Simulation summary

| formula | space group | case | method | remark | result | experimental value |
|---|---|---|---|---|---|---|
| monoclinic AgAu3Cu2Sn2 | Pm | neutral Au on the Cu site (AuCu) (next to 2 Ag, 3 Au, 2 Cu and 3 Sn), 32 atoms/cell | AM05 | - | N(E) within ~0.4 eV of EF 0.324 states/eV per atom | - |
| Pt6Zn8Al | R-3 | (10-11) surface, 11.7 Å film | r²SCAN | - | mean distance to the closest neighbouring atom 2.497 Å; geometric slab thickness excluding atomic radii 10.01 Å; closest atom–atom distance 2.456 Å | - |
| LaScPd6 | P4/mmm | - | r2SCAN-L | - | N(E) within ~0.4 eV of EF 0.439 states/eV per atom | - |
| Te | Pm-3m | - | HSE12s+SOC | - | calculated E_gap 0.00 eV | Te (P3121): band gap = 0.33 eV (bulk) |
| rhombohedral NaBa3SbO6 | R-3c | neutral Na vacancy (VNa), 44-atom host supercell, chemical potentials taken from the elemental phases | HSE | doubtful: it includes the strain energy of another functional's geometry | energy of formation 4.59 eV | - |
| tetragonal Ti5Ru3 | P4/mmm | (110) surface plane, t_film = 4.3 Å | HISS | doubtful: it includes the strain energy of another functional's geometry | surface energy σ 2.56 J/m2 | - |
| Ti2Rh | Cmcm | (001) surface, 4.3 Å film | GGA-PBEsol | - | surface energy σ 2.04 J/m2 | - |
| orthorhombic Pb2CdS3 | Cmcm | (001) surface plane, t_film = 11.7 Å | HSE12 | - | ionization potential 5.00 eV | - |
| α-V2O5 | Pmmn | Mg replacing vanadium (Mg_V), 25% Mg-doped | GGA-PBEsol | doubtful: the cells may differ in a second way, such as a distortion that only some of them made, so their differences needn't come from the stated change | total magnetic moment per cell 1 μB; highest spin moment of any atom 0.350 μB | - |
| rhombohedral InAu2SbBi2 | R3m | - | r²SCAN | - | incompressibility 69 GPa | - |
| orthorhombic Hf2MoZn2 | Cmmm | - | r2SCAN+SOC | - | N(E) within ~0.4 eV of EF 0.693 states/eV per atom | - |
| tetragonal CrMn2Ni | P4/mmm | W replacing Cr (WCr), on 1 of 8 sublattice sites | GGA-PBEsol | doubtful | unit-cell edge length a 2.908 Å; lattice constant c 5.431 Å; average nearest-neighbor distance at the 14-coordinate dopant site 2.653 Å; ΔV_atom/V_atom 1.243 % | - |
| Ta3B2 | - | (101) film, about 9 Å thick, with Hf for the outermost Ta | GGA-PBEsol | - | mean distance to the closest neighbouring atom 2.177 Å; distance between the outermost atomic planes 8.141 Å; nearest-neighbor distance between a substituted site and the rest of the film 2.372 Å | - |
| orthorhombic Sr5Ca | Pmmn | (010) surface plane, t_film = 6.2 Å | rev-vdW-DF2 | doubtful: it includes the strain energy of another functional's geometry | surface energy σ 0.48 J/m2 | - |
| Ga6AlAs7 | I-4m2 | - | r²SCAN | - | unit-cell edge length a 4.010 Å; lattice constant c 39.66 Å | - |
| orthorhombic TaNb2ReS8 | Imm2 | - | rVV10 | - | N(E) within ~0.4 eV of EF 0.406 states/eV per atom | - |